First-principles data

elemental tantalum in Im-3m, substrate-free layer, 1.87 nm thick, parallel to the (110) plane, 8 atomic layers, 300 K, current along [1-1-1] / PBEsol + non-self-consistent spin-orbit coupling on rescaled r2SCAN geometries (remark: not checked against measurements) / ballistic conductance per width (Fermi level shifted by -0.2 eV): 35.2 G₀/nm / ballistic conductance per width (Fermi level shifted by -0.1 eV): 34.1 G₀/nm / ballistic conductance per width (Fermi level shifted by +0.1 eV): 31.7 G₀/nm / ballistic conductance per width (Fermi level shifted by +0.2 eV): 29.9 G₀/nm